{"formula": "α-cristobalite SiO2(101) with 4.9 single silanols per nm²", "case": "band of the O-C stretch of CH3 bonded to O (one mode per cell) at the reacting site after the step O-HfCl3* + MeOH → O-HfCl2(OMe)* + HCl (earlier: HfCl4 binds at O-H and loses Cl as HCl), 1.6 nm² cell", "xc": "rev-vdW-DF2", "remark": "such values missed their lab check in r2SCAN+rVV10; the product may have lower forms", "harmonic wavenumber [cm-1]": 1085}